| Formula | System | Method | Remark | Estimated kinetic energy of outward center-of-mass motion of escaped GaFO for a recoil of 14.17 eV [eV] | Estimated kinetic energy of outward center-of-mass motion of escaped GaFO for a recoil of 16.79 eV [eV] |
|---|---|---|---|---|---|
| rearranged amorphous InGaZnO4 with OH, then modified by replacing OH with F (6.9 per nm²) | recoil ejection of GaF from the surface, kick along the outward normal to the group GaF as a whole with ligands that it shared with its neighbours, which has 3 Ga-O, 1 Ga-F and 1 F-In bonds to the surface and whose Ga lies 1.70 Å below the highest atom, 1.16 nm² cell at 0 K | r2SCAN molecular dynamics | not checked against measurements; a learned potential made the glass | 0.26 | 4.19 |